At the DFT (r2SCAN) level, Nb₂Pd in I4/mcm (under biaxial strain of -2.4% in the (001) plane, other dimensions fixed) shows a mean distance to the nearest neighbour of 2.607 Å, a shortest distance from Pd to its first shell of neighbours of 2.576 Å and a longest distance from Pd to its first shell of neighbours of 2.699 Å.
According to DFT-PBEsol, orthorhombic BaO₃Ti (+3% shear deformation between [010] and [001]) has a calculated band gap of 1.9 eV. Experimentally, BaO3Ti (P4mm) has a band gap of 3.3 eV (n-type).
At the DFT (r2SCAN) level, Ta2WTi in Fm-3m (on the lattice of Ta2WRu) shows a density of states within about 0.2 eV of the Fermi level of 1.328 states/eV per atom, a Drude plasma energy (mean over directions) of 8.034 eV and a resistivity times mean free path, ρλ (mean over directions) of 4.283 10⁻¹⁶ Ω m².
According to DFT-PBEsol, PtTa in Pmma (uniaxial strain ε = -1% along [001]) has a lowest optical phonon at the zone centre (negative if imaginary) of 68.43 cm⁻¹.
According to r²SCAN+D3(BJ)-ATM+SOC, SiWZr in P6̄2m has an energy of formation of -0.6 eV/atom.
According to N12-SX, Mg2CdZnTe4 in P-4m2 has a calculated band gap of 2.4 eV.
At the AM05 level, VAgZn2 in P4/mmm (on the lattice of VAgAl2) shows a density of states within about 0.2 eV of the Fermi level of 0.602 states/eV per atom and a mean Fermi velocity of 3.991 10⁵ m/s.
At the DD-r²SCANH level, rock salt SSr (uniaxial strain ε = +0.8% along [111]) shows a calculated smallest direct gap of 4.678 eV. As measured, unstrained SSr (NaCl type, Fm-3m) has a smallest direct gap of 4.83 eV (single crystal, 2 K, direct gap at X point).
At the SevenNet-0+D3(BJ) (machine-learned potential) level, BaN₂S₂Sr₄ in C2/m shows a bulk modulus of 44 GPa.
At the AM05 level, As₂AuGe in C2/m shows a density of states within about 0.2 eV of the Fermi level of 0.332 states/eV per atom and a mean Fermi velocity of 9.026 10⁵ m/s.
According to DFT-PBEsol, Bi₂Ca₂SSr₂ in I4/mmm (uniaxial strain ε = -1.5% along [001]) has an energy relative to the unstrained cell of 1.981 meV/atom and a uniaxial stress, positive in tension of -1.310 GPa.
According to MACE-MPA-0 (machine-learned potential), ScZn₂Zr in Fm3̄m has a lowest optical phonon at the zone centre (negative if imaginary) of 102.6 cm⁻¹.